First-principles data

| Compound | Space group | System | Theory | Remark | Al 2p XPS binding energy shift from the pristine host (initial-state approximation, one atom 2.6 Å away from the defect center) [eV] | Al 2p core-electron binding energy shift ΔCEBE referenced to defect-free bulk (initial-state model, mean of 3 atoms at a distance of 2.8 Å from the defect centre) [eV] | Al 2p core-electron binding energy shift ΔCEBE referenced to defect-free bulk (initial-state model, mean of 2 atoms at a distance of 3.2 Å from the defect centre) [eV] |
|---|---|---|---|---|---|---|---|
| alpha-Al2O3 | R-3c | Si on Al's site, charge +1 | DFT-r2SCAN | such values missed their lab check, which had only other elements | 0.51 | 0.44 | 0.44 |